ωB97M-V/SMD//B3LYP-D4 predicts that the wet-etch step in which aqueous OH⁻ cleaves SiCl2(OH)-Cl at the Si-Cl bond (3 further explicit waters, etchant at 1 mol/L, associative path) (remark: this method missed its lab check) has a G_rel of the reactant complex (RC) at 25 °C, with the infinitely separated reactants set to zero of -54.0 kJ/mol, a ΔG‡(TS1) vs. separated reactants (Si–O formation, 25 °C) of 6.3 kJ/mol, a ΔGIM relative to the sum of the isolated reactants (adduct intermediate, T = 25 °C) of 5.2 kJ/mol, a free energy at 25 °C of the transition state TS2 for Si–Cl cleavage with 3-fold H transfer relative to the reactants at infinite separation of 14.7 kJ/mol and a relative Gibbs energy of the post-reaction complex (25 °C, separated reactants as zero) of -133.8 kJ/mol.
scalar-relativistic LDA gives an isolated system of one neutral sodium atom and one neutral hafnium atom (lowest electronic state found, relative to the separate atoms) (remark: not checked against measurements; lacks spin-orbit coupling, which matters here) an energy relative to the separated atoms at R = 1.5 Å of 12.00 eV, an energy relative to the separated atoms at R = 1.6 Å of 8.167 eV, an energy relative to the separated atoms at R = 1.8 Å of 3.928 eV, an energy relative to the separated atoms at R = 2 Å of 1.890 eV, an energy relative to the separated atoms at R = 2.2 Å of 0.788 eV and an energy relative to the separated atoms at R = 2.4 Å of 0.031 eV.
r2SCAN meta-GGA predicts that a Zn atom (with a share of the trapped electrons; neighbours O at 1.95, 2.05 and 2.42 Å; nearest metal In at 2.73 Å; 3.73 Å from the defect) at interstitial H (charge -1; as a hydroxyl; nearest metals Ga at 2.3 Å, Ga at 2.8 Å, In at 2.9 Å, Zn at 2.9 Å and In at 3.3 Å) in amorphous In-Ga-Zn oxide (In:Ga:Zn = 2:2:1) (remark: such values missed their lab check; a learned potential made the glass; metals trap two of the electrons, and in HSE06 such forms are almost never as stable as charge +1; includes a lasting rearrangement of the glass) has a C_Q(⁶⁷Zn) of 27.6 MHz and a ηQ of 0.67.
HSE06 on r2SCAN geometries predicts that an O atom (bonded to 3 In; 3.29 Å from the defect) at interstitial H (charge -1; as H on metal; nearest metals In at 1.9 Å, In at 2.0 Å, Ga at 3.2 Å, Ga at 3.3 Å and Ga at 3.4 Å) in non-crystalline InGaZnO4 (remark: such values missed their lab check; a learned potential made the glass; usually not the lowest form at this charge; includes a lasting rearrangement of the glass) has a ¹⁷O NMR quadrupolar coupling parameter C_Q of 5.00 MHz.
r2SCAN-D4//ωB97X-D3(BJ) predicts that the gas-phase DEA reaction TiOCl + e⁻ → TiCl + O⁻ (remark: not checked against measurements) has a minimum energy thermochemically required for the reaction at 0 K of 5.57 eV.
HSE06-D3//r2SCAN+rVV10 predicts that AlMe2Cl adsorbed on bare α-quartz SiO2(0001), closed by siloxane bridges (coverage 0.70 per nm², intact) (remark: not checked against measurements) has an adsorption energy relative to half a free dimethylaluminum chloride molecule, [AlMe2Cl]2 of 0.04 eV.
DFT (PBEsol) predicts that interstitial Al diffusion in anatase O2Ti in #141 (path: the lowest for long-range travel, charge +3) (remark: not checked against measurements) has a lowest principal value of the migration dipole tensor, P_saddle − ⟨P_ground⟩ with the ground state averaged over its orientations (positive when it dilates the lattice) of -4.1 eV, a ΔP2 (ΔP1 ≤ ΔP2 ≤ ΔP3), principal values of the saddle-point elastic dipole minus the orientation-averaged ground-state dipole, positive = expansive of -1.1 eV and a largest principal value of the saddle-point elastic dipole tensor relative to the orientationally averaged ground-state dipole tensor (positive for lattice expansion) of 4.8 eV.
DFT-LDA gives R-stacked bilayer BN switching from Ab Bc to Ab Ca stacking by interlayer sliding (at +1% biaxial strain, sites lettered from the bottom, anions in capitals) (remark: not checked against measurements) an a (fixed at the monolayer value for the given strain) of 2.514 Å, a Δ(V_vac,top − V_vac,bottom) of -319.2 mV, a 2D ferroelectric polarization (half the magnitude of the out-of-plane dipole change per area on switching) of 1.413 pC/m, a sliding energy barrier of 4.88 meV per unit cell, an interlayer sliding barrier per unit area of 0.892 meV/Å^2 and a max. interlayer shear stress of 307 MPa.
r2SCAN+rVV10 gives one Co atom on free-standing pristine monolayer h-BN, at 6% biaxial tension (where it lands) a Bader effective charge of Co, positive for electron loss of 0.16 e, a site-projected moment of Co (Hirshfeld scheme) of 2.77 μ_B, a M_tot of 3 μ_B, a minimum Co–B distance of 2.29 Å and a minimum Co–N distance of 2.31 Å.
ωB97M-V//ωB97X-D3(BJ) gives gaseous (CH3)2CHNNNC(CH3)2 (remark: not checked against measurements) an IP_ad of 7.83 eV.
r2SCAN+rVV10 with HSE06 band edges gives Ni on Al's site in AlSb in F-43m (in the growth that favours it most, with chemical potentials relative to the elements of -0.86 eV for Ni and -0.48 eV for Al) (remark: not checked against measurements) a formation energy at the VBM for charge state 0 of 2.25 eV, a formation energy at the VBM for charge state -1 of 2.84 eV, a formation energy at the VBM for charge state -2 of 4.20 eV, a formation energy at the VBM for charge state -3 of 6.30 eV and a midgap formation energy of 1.96 eV.
HSE06 on r2SCAN+rVV10 geometries gives tetragonal (P42/nmc) ZrO2 with Ge on 6.25% of the cation sites (clamped to the polar phase's (001) plane at 0% biaxial strain, in its own lowest orientation, one quasi-random Zr30Ge2O64 cell) (remark: the same calculation in r2SCAN+rVV10 missed its lab check) a ΔE relative to the polar Pca2_1 film of -8.3 meV per formula unit.